DFT results

Q: What does PBEsol give for a (010)-cut slab of VMo3 (about 9 Å thick ({110} on the underlying cubic axes)) (remark: doubtful)?
A: The D(E) averaged from about 0.2 eV below to about 0.2 eV above E_F is 0.776 states/eV per atom.

Q: What does r2SCAN give for Pt_Ir in trigonal IrSn in P-3m1, no. 164 (1 in 18)?
A: The a is 3.996 angstrom, the cell length c is 5.627 angstrom, the average of the 8 shortest interatomic distances from the doping site is 2.756 angstrom and the atomic volume change ΔΩ/Ω_0 is 0.218 %.

Q: What does r2SCAN give for Ti substituting for Ta in TaCoSi in Pnma (1 in 8)?
A: The D(E) averaged from about 0.4 eV below to about 0.4 eV above E_F is 0.443 states/eV per atom.

Task: estimate the r2SCAN result for a neutral Au-on-Sr antisite in Sr2AuSb in P4/mmm (32-atom cell, from the pure elements).
Answer: defect formation enthalpy ΔH_f 2.67 eV